TaSiP2 (Amm2) was studied in BEEF-vdW, where its calculated energy band gap equals 0.0 eV.

ordered Sc₀.₅Ga₀.₅N (#129) (at the lattice parameters of ScInN₂) was studied in r²SCAN (remark: doubtful: a control may not isolate what it is meant to, or may not be quite as described), where its calculated energy band gap equals 1.2 eV.

Lu₂O₅Zr (#15) was studied in r²SCAN+rVV10, where its calculated energy band gap equals 4.6 eV.

VW₄ (#166) was studied in vdW-DF, where its calculated energy band gap equals 0.0 eV.